Hf2Zr2S5Se3 [P3m1], As on the S site (AsS) (site 5 of 5), substituted fraction x = 1/15
functional: DFT-PBEsol
calculated widest gap near the Fermi level: 0.253 eV
calculated gap between filled and empty levels: 0.000 eV

Rb2Pt3S4 [Fmmm], neutral H interstitial (H_i), simulation box of 36 atoms
functional: DFT-r2SCAN
calculated widest gap near the Fermi level: 1.000 eV
calculated gap between filled and empty levels: 0.440 eV